First-principles data

* amorphous In-Ga-Zn oxide (In:Ga:Zn = 1:2:1), O atom (bonded to 2 Ga and 1 Zn; 3.52 Å from the defect) at an O vacancy (charge +2; the missing O was bonded to 1 In and 3 Ga; nearest metals In at 2.0 Å, Ga at 2.3 Å, Ga at 2.3 Å, Ga at 2.6 Å and Ga at 3.4 Å): DFT-r2SCAN (remark: such values missed their lab check; a learned potential made the glass; includes a lasting rearrangement of the glass) ¹⁷O QCC (C_Q) 5.39 MHz, quadrupolar asymmetry parameter ηQ 0.68
* SiHCl3(ads) → SiHCl2(ads) + Cl(ads) on Si-terminated tetragonal MoSi2(112), (CH3)3CN-precovered at 2.4 nm⁻², 1.65 nm² of surface per periodic cell: harmonic transition-state theory on r2SCAN+rVV10//rev-vdW-DF2 (remark: the same calculation in rev-vdW-DF2 missed its lab check on clean surfaces' barriers; the layer rearranges into a higher form than its reference, and a lower one may exist; the barrier may be too low, as DFT didn't follow the whole path) base-10 logarithm of the per-site reverse rate constant in s⁻¹ at 300 °C and unit coverages -9.3
* polar orthorhombic (Pca21) ZrO2 with Pr on 6.25% of the cation sites and compensating vacancies on 1.56% of the O sites, stress-free, one quasi-random Zr30Pr2O63 cell, uniform polarization reversal with the polar and spacer layers swapping roles: DFT-r2SCAN (remark: the same calculation in r2SCAN+rVV10 missed its lab check; real films switch at far lower fields) intrinsic coercive field from the maximum slope of the switching path, forward 7.7 MV/cm, homogeneous-switching coercive field from the path's steepest slope, backward 3.5 MV/cm
* AlAs [F-43m], As-site S at the 30° Al-core Shockley partial, Burgers vector 1/6⟨112⟩, line along ⟨110⟩, glide plane (111), core structure: glide set, with its core atoms paired along the line, one defect per 16.1 Å of line: DFT-r2SCAN shortest interatomic distance from S in the bulk crystal (charge state +1) 2.47 Å, Lowdin charge of S, bulk defect in charge state +1 -0.24 e
* freestanding Hf0.5Zr0.5O2 membrane with (101) faces and 8 cation layers, derived from the polar oIII polymorph (Pca2_1), peroxide-forming O adatoms at a coverage of 3 per 37 Å² on each side, polar axis along [001], Hf and Zr on alternating planes: r2SCAN+rVV10 (remark: not checked against measurements; the k-mesh can miss a band edge) bulk-referenced electron affinity (positive polarization face) 2.69 eV, bulk-referenced electron affinity (negative polarization face) 4.60 eV
* Si/Ce co-substituted Hf0.5Zr0.5O2 (monoclinic, P21/c) with cation fractions of 6.25% and 6.25%, respectively, stress-free, Hf14Zr14Si2Ce2O64 SQS supercell, one configuration: DFT-PBEsol (remark: not checked against measurements; the monoclinic phase is strongly distorted) smallest pseudocubic lattice constant 5.129 Å, intermediate pseudocubic lattice parameter 5.144 Å, pseudocubic long-axis length 5.362 Å
* BAs:Be (F-43m, [Be] = 1.1×10²¹ cm⁻³, 3.12% of the B sublattice), periodically repeated neutral dopants, lattice constants fixed at the undoped r2SCAN values, no SOC: LAK on r2SCAN geometries (remark: not checked against measurements) free-hole count per dopant 1
* near-interface Ga vacancy with 3 added H in an amorphous SiO2/amorphous InGaZnO4 stack, 2.6 Å deep in a-InGaZnO4, measured from interface 1: DFT-HSE06 (remark: one site in one model; includes a wider rearrangement of the stack; this method missed its lab check) +2/0 CTL referenced to the VBM of amorphous InGaZnO4 1.02 eV
* wurtzite-structure ZnO with 16.7% of its cation sites occupied by Co, stress-free, Zn40Co8O48 SQS supercell, one configuration: DFT-HSE06 (remark: the same calculation in r2SCAN+rVV10 missed its lab check; an electronic state is unsure) basal-plane high-frequency permittivity ε∞,11, 3 ∥ c 3.78, ion-clamped dielectric constant parallel to c 3.83
* wurtzite CdSe (P6₃mc) containing 1.1×10²¹ cm⁻³ of Ga on the Cd site (6.25% substitution), neutral dopants in a periodic supercell, lattice constants fixed at the undoped r2SCAN+rVV10 values, without SOC: DFT-r2SCAN (remark: the same calculation in HSE06 missed its lab check) calculated carrier-induced bandgap shift at matched electron density (undoped host, uniform neutralising background) -0.033 eV, absorption-edge blueshift for the pristine host with as many added electrons and a uniform compensating background 1.533 eV, optical effective mass m*_opt of the dopant-free host with as many extra electrons and a uniform neutralizing background 0.469 m_e, bare plasma energy of the jellium-doped host at the same electron density 1.80 eV
* silicon (100)-(2×1) surface with one OH group and one hydrogen atom per dimer and the groups lined up on one side of the row, band of the Si-O stretch of OH bonded to Si (2 modes per cell) at the reacting site before the step O-H* + O-MoO2Cl* → (O)2MoO2* + HCl (earlier: MoO2Cl2 binds at O-H and loses Cl as HCl), cell covering 1.2 square nanometres: rev-vdW-DF2 intensity-weighted mean harmonic frequency 781 cm⁻¹
* corundum (Al2O3), vacancy-Zn pair (V_O–Zn_Al), charge +2, spin 1/2, about C1 symmetry, nucleus: O with 3 Al at 1.84 to 2.03 Å and 1 Zn at 2.01 Å, 2.55 Å from the atom with the most spin: PBEsol on HSE06 geometries (remark: the sign means little, as η is near 1) e²qQ/h for ¹⁷O -3.96 MHz
* clean Mo(110) surface, Zn atom (bonded to 2 C, and to 4 Mo of the surface) of intact adsorbed ZnMe2, 0.89 nm⁻² coverage: RPBE ΔSCF on r2SCAN+rVV10 geometries (remark: not checked against measurements; at best metastable, as a reacted form is lower) core-level Zn 2p3/2 binding-energy shift (relative to Zn bonded to 2 C in gaseous ZnMe2, after adding the adsorbate-free surface's work function) -2.87 eV
* (10-10) facet of LaCl3, reaction La* + 3 Cl* + 3 HCOOH(g) → La vacancy + La(HCOO)3(g) + 3 HCl(g) at a top La atom (originally bonded to 8 Cl), simulation cell with a 1.96 nm² cross-section parallel to the surface: r2SCAN+rVV10 (remark: this method missed its lab check on which materials etch) overall reaction energy, normalised to the number of atoms removed 4.57 eV
* diamond (C), Mg-Ge pair (Mg_C–Ge_C), charge -1, spin 1/2, about Cs symmetry, nucleus: C with 4 C at 1.49 to 1.58 Å, 2.24 Å from the atom with the most spin, mean of 2 alike: DFT-HSE06 smallest-magnitude principal value of the ¹³C hyperfine tensor 34.1 MHz, intermediate-magnitude principal value of the ¹³C hyperfine tensor 34.4 MHz, principal ¹³C hyperfine coupling constant of largest magnitude 38.9 MHz, core-polarization contribution to the ¹³C isotropic hyperfine coupling constant -0.30 MHz
* Ga(OH)2(H2O)-SbH2 + H2O2 reaction in water (Ga–Sb bond oxidation, cluster model of GaSb), 3 additional explicit water molecules, 1 M etchant, stepwise oxidation: r2SCAN-D4/SMD//B3LYP-D4 (remark: this method missed its lab check; includes the metal's uptake of water; the metal may hold too few waters) Gibbs energy of the first transition state relative to the separated reactants (Ga-O forms, Ga-O breaks and 3 H transfers, 25 °C) 21.6 kJ/mol
* free-standing Hf0.5Zr0.5O2 slab (parent phase: antipolar orthorhombic Pbca, orientation: (001), cation layers: 6), Miller indices w.r.t. a = 10.0, b = 5.2, c = 5.1 Å, alternating Hf/Zr planes, clean, 1 V_O and 2 La_Hf per 53 Å², dopants in the outermost cation plane: one-shot HSE06 on r2SCAN+rVV10 orbitals and geometries (remark: the same calculation in r2SCAN+rVV10 missed its lab check; the doped film is only metastable with the dopants in the middle) E_seg vs. slab center (negative favors segregation) -1.235 eV per La
* Sn-substituted cubic SrTiO3 (Pm-3m) ([Sn] = 6.2×10²⁰ cm⁻³, 3.7% of Ti sites), neutral dopants in a periodic supercell, undoped r2SCAN lattice parameters: DFT-r2SCAN (remark: not checked against measurements; forms that distort the whole host were lower) average linear lattice strain if the cell were allowed to relax 0.150 %, ratio of linear lattice strain to dopant concentration, ε/N 2.42 Å³, calculated band gap change due to dopant-induced lattice strain alone -0.010 eV
* free-standing graphene sheet with one F atom on it and a V6 pore (one missing hexagon) whose 6 edge atoms are replaced by N, at its landing spot on the sheet: HSE06-D3(BJ) on r2SCAN+rVV10 geometries total magnetic moment μ_tot (spin contribution) 1 μ_B
* As vacancy in the interfacial region between Al2O3 and the In-terminated InAs(001) substrate, 8.2 Å into the InAs from interface 2, the lower cation-terminated (001) face of InAs against Al2O3, at a site bonded to 4 In: TASK (remark: one site in one model; the same calculation in HSE06 missed its lab check) effective U for charge state +2 -0.66 eV, effective U for charge state +1 1.29 eV, effective U for charge state 0 -0.31 eV
* an N dangling bond (backed by three Al) with Se in place of the N near the interface of Al2O3 on Al0.25Ga0.75N(0001), 1.3 Å into the Al0.25Ga0.75N from interface 2, the N face, (000-1), of Al0.25Ga0.75N against Al2O3: HISS (remark: one site in one model; shallow levels aren't counted; the carrier is trapped on other atoms nearby) stable charge state at the VBM of Al0.25Ga0.75N 1 e, stable charge state for the Fermi level at the Al0.25Ga0.75N conduction band minimum 0.00 e
* amorphous indium gallium zinc oxide with an atomic ratio of In:Ga:Zn = 1:4:1, Ga atom (bonded to 4 O; 3.30 Å from the defect) at interstitial H (charge -1; as H on metal; nearest metals Ga at 1.7 Å, Ga at 1.8 Å, Ga at 2.6 Å, Zn at 2.7 Å and In at 3.1 Å): DFT-r2SCAN (remark: not checked against measurements; a learned potential made the glass; usually not the lowest form at this charge; without the cell's charged background, about 0.2 eV higher per unit of positive charge; with the core hole its sign may differ) Ga 1s BE shift (initial state only) vs. mean Ga BE of the defect-free film 0.01 eV, initial-state chemical shift of the Ga 1s XPS binding energy from the same atom's defect-free value 0.02 eV
* SiO2 glass of ordinary density modelled by the bond-switching method, one HCl molecule, static geometry at the minimum-energy site of one simulation cell, centre 3.19 Å from the closest atom of the guest-free glass, closest contact H···O = 1.95 Å: r2SCAN+rVV10 (remark: the glass is a bond-switching model) molecular Bader charge -0.01 e, intramolecular bond distance 1.292 Å, maximum displacement magnitude among the glass matrix atoms 0.05 Å, deformation energy of the glass 0.02 eV
* short-circuited Mo(110)/Hf0.5Zr0.5O2(001)/Mo(110) capacitor with a polar Pca2_1 film, 8 cation planes thick, ordered alloy, bcc Mo strained to fit the film, abrupt single-domain model, polarization counted from cubic fluorite, with Mg in place of all the outermost cations and 1 O removed for each outermost cation at its top interface, polarized toward the top interface: r2SCAN+rVV10 (remark: not checked against measurements; the film became distorted at an interface) polarisation perpendicular to the film for its central atomic structure at E = 0, relative to Fm-3m fluorite 60.3 μC/cm2, electric displacement field at the center of the film 62.0 μC/cm2, out-of-plane strain at the film center relative to bulk with the same in-plane lattice parameters -0.1 %, mean out-of-plane polar shift between the cation and anion sublattices in the bulk 0.29 Å
* Mg in place of Al paired with a vacancy of N at the 180° domain wall on (11-20) in wurtzite AlN, the armchair inversion boundary, charge +2, defect at (0.333, 0.667, 0) and (-0.333, 0.333, 0) of the non-polar parent's cell, one defect per 107 Å² of wall: LDA on r2SCAN+rVV10 geometries (remark: not checked against measurements; uncorrected for its images' field, which can attract the wall) E_bind (defect–wall, positive when attractive) 0.336 eV, absolute difference in defect energy between the two domains 0.000 eV
* the reaction Ru(acac)3(g) + 15/2 O2(g) → Ru(s) + 6 CO2(g) + 9 CO(g) + 21/2 H2(g), acac: acetylacetonate: rev-vdW-DF2 (remark: this method missed its lab check, putting depositions too far uphill) reaction energy without zero-point or thermal corrections -16.78 eV, reaction free energy at 200 °C with each gas at 1 bar -30.32 eV, reaction free energy at 300 °C with each gas at 1 bar -32.64 eV, reaction free energy at 400 °C with each gas at 1 bar -34.96 eV
* gas-phase formation of Ti(OH)3F and HF from Ti(OH)2F2 and H2O by protonolysis: PW6B95-D3(BJ)//ωB97X-D3(BJ) (remark: the same calculation in ωB97M-V missed its lab check on activation energies; the saddle lies below the separated products) H(TS) − H(separated reactants) at 298 K on the singlet (S = 0) surface 32.4 kJ mol⁻¹
* hydroxylated anatase TiO2(001), with 4.7 terminal OH per nm², surface O atom (bonded to 2 Ti; 1.5 Å below the adsorbate-free surface's top heavy atom) beside intact adsorbed TiCl4, coverage 0.78 per nm²: r2SCAN on r2SCAN+rVV10 geometries (remark: the real surface's full reconstruction is left out; a bond of the surface opens) ground-state QTAIM charge of O -1.06 e, final-state Bader charge of O, including the core-hole charge -0.70 e
* amorphous In-Zn mixed oxide with a molar In-to-Zn ratio of 2:1, In atom (bonded to 5 O; 3.88 Å from the defect) at an O vacancy holding two H (charge +2; as one H on metal and a hydroxyl; the missing O was bonded to 4 In; nearest metals In at 1.9 Å, In at 2.0 Å, In at 2.4 Å, In at 2.6 Å and In at 3.3 Å): HSE06 on r2SCAN geometries (remark: such values missed their lab check, which had only other elements; a learned potential made the glass; includes a lasting rearrangement of the glass) nuclear quadrupole interaction constant C_Q(¹¹⁵In) 334 MHz
* SrTiO3 [Pm-3m], mode I cleavage on (110), ideal cubic perovskite, cut sharing one atomic plane between the two sides, O terminating both halves: r2SCAN+rVV10 on r2SCAN geometries (remark: not checked against measurements; in r2SCAN the structure is unstable, or nearly so, even before it's strained; this cut was chosen for its relaxed work, and a flat one may break fewer bonds) unrelaxed work of separation (both surfaces combined) 5.21 J m-2, ideal cleavage strength (rigid separation, estimated at the opening where the r2SCAN stress peaks) 33.3 GPa
* monoclinic Ga2O3, vacancy-Ca pair (V_Ga–Ca_Ga), charge -1, spin 1/2, on the Ga site with 4 O at a mean 1.84 Å and the Ga site with 6 O at a mean 2.00 Å, about C1 symmetry, nucleus: Ga with 4 O at 1.83 to 1.85 Å, 3.96 Å from the atom with the most spin: r2SCAN on HSE06 geometries ⁶⁹Ga quadrupole coupling constant 16.4 MHz, net unpaired spin inside the atomic Voronoi polyhedron 0.001 electrons
* amorphous indium gallium zinc oxide with an atomic ratio of In:Ga:Zn = 1:3:6, O atom (bonded to 2 Ga and 1 Zn at 1.86 to 1.96 Å), defect-free, melt-quenched sample 8: HSE06 on r2SCAN geometries (remark: such values missed their lab check; a learned potential made the glass) ¹⁷O QCC (C_Q) 5.48 MHz